Calculated properties

InGaZnO₄ in a low-density amorphous state at 4.75 g/cm³, O atom (bonded to 2 In and 1 Ga; 2.84 Å from the defect) at interstitial H (charge -1; as H on metal; nearest metals In at 1.9 Å, In at 2.1 Å, In at 2.8 Å, In at 2.8 Å and Zn at 2.9 Å) by HSE06 on r2SCAN geometries (remark: such values missed their lab check; a learned potential made the glass; the structure isn't a minimum in HSE06; usually not the lowest form at this charge) → quadrupole coupling C_Q of ¹⁷O 4.33 MHz